Calculated properties

Crystal, Symmetry, Functional, Remark, Highest optical phonon frequency at Γ [cm-1]
Al2NP, R-3m, DFT (PBE), without LO-TO splitting, 481